DFT results

| Formula | Space group | System | Functional | ε(0) |
|---|---|---|---|---|
| NaO | P-62m | -2.4% biaxial strain in the (11-20) plane | DFT (PBE) | 5.7 |